1. BeCaSbH [P3m1]: HSE06 hybrid DFT ΔEf -0.6 eV per atom